Calculated properties

Calculations on CaLaPdGa [F-43m] with GGA-PBEsol yield a density of states within about 0.2 eV of the Fermi level of 0.727 states/eV per atom, a mean Fermi velocity of 4.162 10⁵ m/s, a shear modulus (Hill average) of 18.65 GPa, a Young's modulus (Hill average) of 50.80 GPa, an elastic constant C11 of 75.59 GPa and an elastic constant C12 of 54.18 GPa.
With GGA-PBEsol, we obtain for HfCr2SiC4 [P3m1] (remark: doubtful: the average over energy may be far from the value at the Fermi level itself, and can even change the other way) a density of states within about 0.2 eV of the Fermi level of 0.488 states/eV per atom.
With r2SCAN meta-GGA, we obtain for hexagonal WC [P-6m2] (+1.5% biaxial strain in the (11-20) plane) a density of states within about 0.2 eV of the Fermi level of 0.124 states/eV per atom, an energy relative to the unstrained cell of 13.09 meV/atom and a mean in-plane stress, positive in tension of 13.22 GPa.
Calculations on LaPtO4 [P-1] with r2SCAN meta-GGA (remark: doubtful: the cells may be in different spin or electronic states, so their differences needn't come from the stated change) yield a density of states within about 0.2 eV of the Fermi level of 0.560 states/eV per atom.
Calculations on TaTiSi2C4 [P3m1] with HISS+SOC yield a density of states within about 0.2 eV of the Fermi level of 0.205 states/eV per atom.
Calculations on SnPt2Se6 [P-3m1] with DFT-LDA yield a density of states within about 0.2 eV of the Fermi level of 0.134 states/eV per atom.
Calculations on YAg4In [F-43m] with SCAN+rVV10 (remark: doubtful: the average over energy may be far from the value at the Fermi level itself, and can even change the other way) yield a density of states within about 0.2 eV of the Fermi level of 0.126 states/eV per atom.
Calculations on WMn2Pt [P4/mmm] (+1.6% [110] uniaxial strain, lateral dimensions fixed) with GGA-PBEsol yield a density of states within about 0.2 eV of the Fermi level of 0.807 states/eV per atom, a mean Fermi velocity of 3.684 10⁵ m/s, a spin polarisation near the Fermi level of -36.45 %, a largest spin moment on one atom of 1.213 μB, an energy relative to the unstrained cell of 5.198 meV/atom and a uniaxial stress, positive in tension of 7.833 GPa.
Calculations on CaZr2Ag2 [I4/mmm] with DFT-LDA yield a density of states within about 0.2 eV of the Fermi level of 1.011 states/eV per atom.
With r2SCAN+SOC, we obtain for VPd6In [P4/mmm] a density of states within about 0.2 eV of the Fermi level of 0.599 states/eV per atom, a largest spin moment on one atom of 1.451 μB and a largest orbital moment on one atom, in size of 0.028 μB.
With DFT-LDA, we obtain for LiBaInBi2 [I-4m2] a density of states within about 0.2 eV of the Fermi level of 0.080 states/eV per atom.
With HSE06 hybrid DFT, we obtain for K2HfNbO6 [Fm-3m] a density of states within about 0.2 eV of the Fermi level of 0.423 states/eV per atom.
Calculations on MgAl2Ge2 [P-3m1] with GGA-PBEsol yield a density of states within about 0.2 eV of the Fermi level of 0.180 states/eV per atom.
Calculations on Y2PdAg [P4/mmm] (+2% biaxial strain in (110), no Poisson relaxation) with DFT-LDA yield a density of states within about 0.2 eV of the Fermi level of 0.789 states/eV per atom and a mean in-plane stress, positive in tension of 3.696 GPa.
Calculations on Sc2C [P-3m1] (+1% biaxial strain in (0001), no Poisson relaxation) with DFT-LDA yield a density of states within about 0.2 eV of the Fermi level of 0.997 states/eV per atom and a mean Fermi velocity of 2.020 10⁵ m/s.
Calculations on Ag4CaAs2 [R-3m] (on the lattice of Ag4CaSb2) with DFT-LDA yield a density of states within about 0.2 eV of the Fermi level of 0.117 states/eV per atom.